DFT results

## C6H8N2O2 (space group P21/c)
r2SCAN+D3(BJ) results
remark: without LO-TO splitting
ω_max(Γ): 3191 cm⁻¹

## Mn₂Fe₂PtNi₃ (space group I4mm)
PET-OMat-S (machine-learned potential) results
remark: without LO-TO splitting
ω_max(Γ): 290 cm⁻¹

## NbSiC₂ (space group P3m1)
PET-OMat-S (machine-learned potential) results
remark: without LO-TO splitting
ω_max(Γ): 765 cm⁻¹

## CaZnCdWO6 (space group R3)
MACE-MPA-0 (machine-learned potential) results
remark: without LO-TO splitting
ω_max(Γ): 782 cm⁻¹

## RhPt₅Cu₄ (space group P4/mmm)
PET-OMat-S (machine-learned potential) results
remark: without LO-TO splitting
ω_max(Γ): 219 cm⁻¹

## NbTa₄Mo (space group C2/m)
PBEsol results
remark: without LO-TO splitting
ω_max(Γ): 208 cm⁻¹

## C₈H₆I₄ (space group P1̄), at p = 3 GPa
r2SCAN+D3(BJ) results
remark: without LO-TO splitting
ω_max(Γ): 3193 cm⁻¹

## Y4SiSe3 (space group I4/mmm)
PET-OMat-S (machine-learned potential) results
remark: without LO-TO splitting
ω_max(Γ): 312 cm⁻¹

## MnFeCo3Ni3 (space group P4mm)
PET-OMat-S (machine-learned potential) results
remark: without LO-TO splitting
ω_max(Γ): 279 cm⁻¹

## Hg₂TeS (space group P4/mmm)
r2SCAN results
remark: without LO-TO splitting
ω_max(Γ): 170 cm⁻¹

## NiCu₃InBi (space group P3m1)
PET-OMat-S (machine-learned potential) results
remark: doubtful: it relaxed to a cell whose proportions differ from the given one's by over 8%; without LO-TO splitting
ω_max(Γ): 203 cm⁻¹

## Nb₅Re₂ (space group R3̄m)
PET-OMat-S (machine-learned potential) results
remark: without LO-TO splitting
ω_max(Γ): 248 cm⁻¹

## Fe₃N₂ (space group R3̄c)
PBEsol results
remark: without LO-TO splitting
ω_max(Γ): 643 cm⁻¹

## MgCuGaTe₃ (space group Cm)
PBEsol results
remark: without LO-TO splitting
ω_max(Γ): 261 cm⁻¹

## AgLiCdSiSe₄ (space group I4̄)
PET-OMat-S (machine-learned potential) results
remark: without LO-TO splitting
ω_max(Γ): 403 cm⁻¹

## KSbF6 (space group R-3)
HISS results
remark: without LO-TO splitting
ω_max(Γ): 671 cm⁻¹